First-principles data

Y5NiAu4(110) surface (space group P4/mmm), thickness t = 5.0 Å by SevenNet-l3i5 (machine-learned potential) → surface energy γ 0.7 J m⁻²
SrPb3Ti2O8 (space group Amm2) by PBEsol (remark: doubtful) → average electron effective mass 0.64 m_0